barium zinc oxide (BaZnO2) in Cmcm, orthorhombic, neutral V_O (site 2 of 2), 32-atom supercell
functional: r2SCAN
computed maximum gap around the Fermi energy: 2.152 eV
computed E_gap (HOMO-LUMO): 2.152 eV

O1-NiO2
functional: rVV10
computed maximum gap around the Fermi energy: 0.709 eV
computed E_gap (HOMO-LUMO): 0.709 eV

Pt4SnS7Se3 in P3m1, trigonal
functional: HSE06+D3(BJ)
computed maximum gap around the Fermi energy: 0.320 eV
computed E_gap (HOMO-LUMO): 0.320 eV

In2Ga3AlAs6 in P2
functional: mBEEF
computed maximum gap around the Fermi energy: 0.693 eV
computed E_gap (HOMO-LUMO): 0.693 eV